Simulation summary

Zr4Ti4CdAg3 (#107) (lattice parameters set to Zr4Ti4CuAg3 values) was studied in AM05, where its N(E) within ~0.4 eV of E_F equals 0.892 states/eV per atom. HfV2Ta6C6 (Immm) (-1.2% biaxial strain in the (010) plane) was studied in DFT-r2SCAN (remark: doubtful: the average over energy may be far from the value at the Fermi level itself, and can even change the other way), where its N(E) within ~0.4 eV of E_F equals 0.438 states/eV per atom. YGa12 (Fm-3m) was studied in OFR2, where its N(E) within ~0.4 eV of E_F equals 0.187 states/eV per atom. Within DFT-PBEsol, SnHg5Se5Te (#10) (under 3 GPa) is found to have a N(E) within ~0.4 eV of E_F of 0.332 states/eV per atom. Within vdW-DF-cx, TaNb2MoS8 (#187) is found to have a N(E) within ~0.4 eV of E_F of 0.537 states/eV per atom. CoPd2 (#63) (FM configuration) was studied in DFT (LDA), where its N(E) within ~0.4 eV of E_F equals 1.208 states/eV per atom, its spin polarisation near the Fermi level equals -55.74 % and its maximum atom-resolved spin moment equals 1.907 Bohr magnetons. TaCoNiGa (#111) was studied in DFT-PBEsol, where its N(E) within ~0.4 eV of E_F equals 0.720 states/eV per atom, its spin polarisation near the Fermi level equals -9.00 %, its Γ-point frequency of the computational cell's topmost phonon branch equals 239.0 1/cm, its maximum atom-resolved spin moment equals 0.870 Bohr magnetons and its total-energy difference E − E(ordered F-43m) equals -11.69 meV/atom. Within DFT-r2SCAN, Ruddlesden–Popper Sr3V2O7 (#139) (under 1.5 GPa) is found to have a N(E) within ~0.4 eV of E_F of 0.329 states/eV per atom, a spin polarisation near the Fermi level of 91.51 % and a maximum atom-resolved spin moment of 1.005 Bohr magnetons.